Calculated properties

formula; case; theory; remark; Ge-H WBO (bond to leaving group); net atomic charge of the germanium centre from intrinsic atomic orbitals [e]; net atomic charge of the leaving H from IAO population analysis [e]; forming-bond Ge–O Wiberg index
the transition state in the aqueous oxidation of the Ge-H bond of Ge(GeH3)(SiH3)2-H (a cluster model of SiGe) by HO2⁻; "3 further explicit waters, etchant at 1 mol/L, one-step oxidation; at this point: Ge-O forms, H-O forms, Ge-H breaks and O-O breaks"; ωB97M-V/SMD//B3LYP-D4; probably too high, as this functional overestimates saddles with a long O-O bond; 0.62; -0.08; 0.10; 0.18